compound & symmetry & method & result \\
\hline
MgRhP & P6$_3$/mmc, no. 194 & r²SCAN+rVV10 & density 5.33 g/cm³; energy above competing phases 233 meV/atom; cohesive energy 4.32 eV/atom; states at Fermi level 0.54 per eV per atom \\
Mn2FeTaO6 & R3 & r²SCAN+U & density 6.49 g/cm³; energy above competing phases 7 meV/atom \\
Y$_6$CN$_2$ & C2/m, no. 12 & r²SCAN & density 4.84 g/cm³; energy above competing phases 38 meV/atom; cohesive energy 5.63 eV/atom; states at Fermi level 0.48 per eV per atom \\
ScPt$_2$In$_2$ & Pmmn, no. 59 & r²SCAN & density 10.95 g/cm³; energy above competing phases 10 meV/atom; cohesive energy 4.93 eV/atom; states at Fermi level 0.46 per eV per atom \\
Ag$_2$PbO$_2$ & C2/c, no. 15 & r²SCAN & density 8.55 g/cm³; energy above competing phases -11 meV/atom; cohesive energy 3.48 eV/atom \\
InPF$_6$ & R$\bar{3}$, no. 148 & r²SCAN+rVV10 & density 3.92 g/cm³; energy above competing phases 35 meV/atom; cohesive energy 4.07 eV/atom \\
FeCo5 & P-3m1 & r²SCAN & density 8.73 g/cm³; energy above competing phases 9 meV/atom; cohesive energy 4.78 eV/atom; states at Fermi level 0.77 per eV per atom \\
Sb$_4$S$_3$ & Pnma, no. 62 & r²SCAN+D4 & density 4.41 g/cm³; energy above competing phases 74 meV/atom \\